Crystal  Symmetry  Method  Calculated band gap [eV]
C8H12N6O3  P-1  HSE  4.30